Calculated properties

At the r²SCAN+rVV10 level, Ba₄I₂SSe (space group P2/m, No. 10) shows a Fermi-level density of states g(E_F) in the presence of SOC of 0.48 per eV per atom.

At the r2SCAN level, Mn4Co3Pt (space group Pmmm) shows a Fermi-level density of states g(E_F) in the presence of SOC of 0.74 per eV per atom and a cohesion energy calculated with SO coupling of 4.24 eV atom⁻¹.